Computed values

hybrid DFT (HSE06) predicts that the (11-20) surface of MgCd2Se2Te (P3m1) (8.7 Å film) has an ionization energy of 6.15 eV.
rev-vdW-DF2 predicts that an Ag atom occupying a Pt lattice site in Mg4Pt2PdAu intermetallic (R-3m) (1 in 8) (remark: doubtful: it includes the strain energy of another functional's geometry) has an energy of substitution of 1.12 eV.